Sr₃Hf₃Al₂C₂ (P4̄m2, #115), on the lattice of Ba3Hf3Al2C2
functional: PBE
mean nearest-neighbor separation: 2.610 angstrom
average distance from the Sr site to its first coordination shell: 3.144 angstrom

Ge₂InSbTe₅ (Cm, #8), +4.5% biaxial strain in the (100) plane, other dimensions held
functional: PBE
mean nearest-neighbor separation: 2.808 angstrom
shortest center-to-vertex distance in the Ge coordination polyhedron: 2.743 angstrom
distance from Ge to its farthest first-shell neighbor: 3.566 angstrom

Hf₇CN₆ (R3̄m, #166), +2% biaxial strain in the (0001) plane, other dimensions held
functional: r²SCAN
mean nearest-neighbor separation: 2.285 angstrom
shortest center-to-vertex distance in the Hf coordination polyhedron: 2.280 angstrom
distance from Hf to its farthest first-shell neighbor: 2.345 angstrom

platinum ditelluride, 2D slab, +4% biaxial strain in its plane
functional: PBEsol
mean nearest-neighbor separation: 2.712 angstrom
thickness t measured between outermost atomic centres: 2.592 angstrom
shortest center-to-vertex distance in the Pt coordination polyhedron: 2.712 angstrom
distance from Pt to its farthest first-shell neighbor: 2.712 angstrom

CrMoO₆, 2D slab, +1% biaxial strain in its plane
functional: r²SCAN
mean nearest-neighbor separation: 1.704 angstrom
thickness t measured between outermost atomic centres: 5.969 angstrom
shortest center-to-vertex distance in the Cr coordination polyhedron: 1.578 angstrom
distance from Cr to its farthest first-shell neighbor: 1.597 angstrom

Hf₃CN₂ (P3̄m1, #164), +1.6% biaxial strain in the (0001) plane, other dimensions held
functional: PBE
mean nearest-neighbor separation: 2.298 angstrom
shortest center-to-vertex distance in the N coordination polyhedron: 2.291 angstrom
distance from N to its farthest first-shell neighbor: 2.363 angstrom

TaWMoAs3 (Amm2), on the lattice of TaWMoP3
functional: r²SCAN
mean nearest-neighbor separation: 2.475 angstrom
mean bond length between the As site and its 6 nearest neighbours: 2.481 angstrom

ScBi₂FeO₆ (R3, #146), +2.4% biaxial strain in the (0001) plane, other dimensions held
functional: PBEsol
mean nearest-neighbor separation: 2.068 angstrom
shortest center-to-vertex distance in the Sc coordination polyhedron: 2.061 angstrom
distance from Sc to its farthest first-shell neighbor: 2.220 angstrom

HfZrNbSe₆, 2D slab
functional: PBE
mean nearest-neighbor separation: 2.647 angstrom
thickness t measured between outermost atomic centres: 3.234 angstrom
a: 6.369 angstrom
mean bond length between the Nb site and its 6 nearest neighbours: 2.636 angstrom

SnGeO₄ (P4̄2₁m, #113), +1.5% shear strain between [001] and [110]
functional: PBEsol
mean nearest-neighbor separation: 1.926 angstrom
shortest center-to-vertex distance in the O coordination polyhedron: 1.893 angstrom
distance from O to its farthest first-shell neighbor: 2.072 angstrom

MnFe2 (C2/m), +2.4% uniaxial strain along [001], other dimensions held
functional: PBEsol
mean nearest-neighbor separation: 2.435 angstrom
shortest center-to-vertex distance in the Mn coordination polyhedron: 2.454 angstrom
distance from Mn to its farthest first-shell neighbor: 2.521 angstrom

PbSnSe2 (R-3m), on the lattice of PbSnS2
functional: PBE
mean nearest-neighbor separation: 2.942 angstrom
mean bond length between the Se site and its 6 nearest neighbours: 2.960 angstrom

RuPb₂ (Pnnm, #58), on the lattice of RuSb2
functional: PBEsol
mean nearest-neighbor separation: 2.578 angstrom
mean bond length between the Pb site and its 6 nearest neighbours: 2.880 angstrom

TaW₂S₅Se, 2D slab
functional: PBE
mean nearest-neighbor separation: 2.441 angstrom
thickness t measured between outermost atomic centres: 3.309 angstrom
a: 3.273 angstrom
lattice constant b: 17.01 angstrom
mean bond length between the W site and its 6 nearest neighbours: 2.457 angstrom

Ni₃SeO₆ (R3, #146), on the lattice of Ni3TeO6
functional: PBEsol
mean nearest-neighbor separation: 1.964 angstrom
mean bond length between the Se site and its 6 nearest neighbours: 1.958 angstrom

hafnium oxide, 2D slab, +2.4% biaxial strain in its plane
functional: PBE
mean nearest-neighbor separation: 2.128 angstrom
thickness t measured between outermost atomic centres: 1.857 angstrom
shortest center-to-vertex distance in the O coordination polyhedron: 2.128 angstrom
distance from O to its farthest first-shell neighbor: 2.128 angstrom

Al₃As₂Sb (Cm, #8), on the lattice of Ga3As2Sb
functional: r²SCAN
mean nearest-neighbor separation: 2.486 angstrom
mean bond length between the Al site and its 4 nearest neighbours: 2.524 angstrom

Y₂AuAlTe₅ (P3m1, #156), +2.4% biaxial strain in the (10-10) plane, other dimensions held
functional: rev-vdW-DF2
mean nearest-neighbor separation: 2.882 angstrom
shortest center-to-vertex distance in the Y coordination polyhedron: 2.954 angstrom
distance from Y to its farthest first-shell neighbor: 3.250 angstrom

molybdenum disilicide (P6₂22, #180), on the lattice of CrSi2
functional: PBE
mean nearest-neighbor separation: 2.467 angstrom
mean bond length between the Mo site and its 10 nearest neighbours: 2.518 angstrom

PbGeP2 (R3m), on the lattice of PbGeAs2
functional: rev-vdW-DF2
mean nearest-neighbor separation: 2.462 angstrom
average distance from the P site to its first coordination shell: 2.460 angstrom

LaSb2As3 (P-6m2), +1.5% biaxial strain in the (10-10) plane, other dimensions held
functional: r²SCAN
mean nearest-neighbor separation: 2.969 angstrom
shortest center-to-vertex distance in the As coordination polyhedron: 2.930 angstrom
distance from As to its farthest first-shell neighbor: 3.105 angstrom

Mo₃ReS₆Se₂ (P3m1, #156), +4.5% shear strain between [1-100] and [11-20]
functional: r²SCAN+D3(BJ)
mean nearest-neighbor separation: 2.402 angstrom
shortest center-to-vertex distance in the S coordination polyhedron: 2.353 angstrom
distance from S to its farthest first-shell neighbor: 2.428 angstrom

HfZrTi₂W₈ (P3m1, #156), +2.4% biaxial strain in the (0001) plane, other dimensions held
functional: PBE
mean nearest-neighbor separation: 2.813 angstrom
shortest center-to-vertex distance in the Hf coordination polyhedron: 3.147 angstrom
distance from Hf to its farthest first-shell neighbor: 3.361 angstrom

CrPdOSe (Cm, #8), +3.38% shear strain between [010] and [100]
functional: LDA
mean nearest-neighbor separation: 2.057 angstrom
shortest center-to-vertex distance in the Se coordination polyhedron: 2.335 angstrom
distance from Se to its farthest first-shell neighbor: 2.427 angstrom